Calculated properties

| Crystal | Symmetry | System | Theory | Remark | Result |
|---|---|---|---|---|---|
| AlSb | F-43m | in shear on (111) along [-1-12], other stresses relaxed | RPBE | - | true shear stress τ at γ = 21% 5.65 GPa; true shear stress τ at γ = 24.5% 6.24 GPa; true shear stress τ at γ = 26.2% 6.44 GPa; true shear stress τ at γ = 28% 6.47 GPa; true shear stress τ at γ = 29.8% 6.41 GPa; true shear stress τ at γ = 31.5% 6.06 GPa |
| 4H-SiC | P6$_3$mc | phosphorus–magnesium complex (P$_\text{Si}$–Mg$_\text{Si}$), ground-state configuration in each charge state | HSE06 | not checked against measurements | lowest eigenvalue of the elastic dipole tensor in charge state 0 (positive for lattice expansion) 3.0 eV; middle principal value of the elastic dipole tensor P$_{ij}$ at q = 0 (positive = expands the crystal) 6.8 eV; highest principal component of the elastic dipole tensor, P$_{max}$ (charge state 0, positive for expansion of the host) 10.8 eV |
| HfZrO4 | Pc | Sc on Hf's site next to Ti on Hf's site, polar orthorhombic phase, Hf and Zr in alternate (001) planes, charge -1, atom: Ti with 7 O at 1.83 to 2.44 Å, part of the defect | PBEsol ΔSCF on r2SCAN geometries | such values missed their lab check, which had only other elements | Ti 2p XPS chemical shift vs. Ti on the Hf site (q = 0) -0.25 eV |
| amorphous SiO$_2$ surface with 4.1 OH nm⁻² | - | etch step (*O)2Si(OH)2 + HF(g) → (*O)2SiF(OH) + H2O(g) (HF replacing OH), 1.45 nm² cell, Si site starting with 1.60, 1.63, 1.64 and 1.64 Å bonds to O | ωB97M-V//r2SCAN+rVV10 | r2SCAN+rVV10 missed its lab check on barriers; one patch of a glass that a learned potential made; one site of one small amorphous model; the surface is metastable, as it has a lower form | energy barrier from the adsorbed state 1.05 eV |
| gaseous Zr(OMe)4(NCMe) | - | name: (acetonitrile)tetramethoxozirconium | ωB97M-V//ωB97X-D3(BJ) | - | O 2p character of the orbital vacated on vertical ionization 79 %; H 1s character of the orbital vacated on vertical ionization 14 %; C 2p character of the orbital vacated on vertical ionization 5 %; hole-orbital RMS radius (vertical ionisation) 2.2 Å |
| adsorbate-free wurtzite ZnO(10$\bar{1}$0) | - | band of the antisymmetric Zn-O stretch of O bonded to Mo and three Zn (mixed with the antisymmetric Mo-O stretch of O bonded to Mo and three Zn; the higher in wavenumber of 2 such; one mode per cell) at the reacting site after the step MoO2Cl2 → MoO2Cl* + Cl*, in-plane cell area of 1.3 nm² | PBEsol | such values missed their lab check in r2SCAN+rVV10; the product may have lower forms; less sure, as it couples to atoms that were held | harmonic frequency 474 1/cm |
| amorphous Si$_2$N$_2$O terminated with 1.7 NH$_2$, 3.4 OH and 3.4 NH per nm² | - | surface N atom (bonded to 2 H, and to O of the adsorbate; donating an H bond to O; 0.7 Å above the adsorbate-free surface's top heavy atom) beside reacted O3 (split into O2 (on Si) and H2NO (with NH2 from the slab, with no bond to the surface)), surface coverage 0.85 nm⁻² | HSE06 ΔSCF on r2SCAN+rVV10 geometries | its lab check passed, but had no case like this; one small patch, and a learned potential made the glass; the surface is metastable, as it has a lower form; other products may be lower; less sure, as electrons probably drifted into a level that the hole pulls down | N 1s core ionization energy (relative to the vacuum level of the surface with no adsorbate, calibrated using one experimental peak) 406.60 eV; N 1s core-level shift with respect to the substrate line 4.33 eV |
| single Ge adatom on Ge(100)-(2×1), with one H on each dimer atom | - | - | transition-state theory on r2SCAN+rVV10 | this method missed its lab check on barriers; the prefactor is assumed, and may be tenfold off | adatom hop rate per path along the easy diffusion direction at 25 °C 1.5e-06 s⁻¹; adatom hop rate per path along the easy diffusion direction at 100 °C 0.010 s⁻¹; adatom hop rate per path along the easy diffusion direction at 250 °C 260 s⁻¹; adatom hop rate per path along the easy diffusion direction at 400 °C 79000 s⁻¹ |